DFT results

[HSE06 with spin-orbit coupling where it matters, at 300 K] BeCdTe2 (space group I-42d, No. 122): hole density-of-states effective mass (HSE06) = 0.57 m0
[HSE06 with spin-orbit coupling where it matters, at 300 K] AlCNSi (space group Pmn21, No. 31), carriers: holes: hole density-of-states effective mass (HSE06) = 0.81 m0